Calculated properties

Q: What does rev-vdW-DF2, from the elastic constants give for orthorhombic silicon disulfide?
A: The polycrystalline longitudinal sound velocity is 3.59 km/s, the shear-wave speed in the polycrystal is 1.91 km/s and the θ_D from the elastic constants C_ij is 156 K.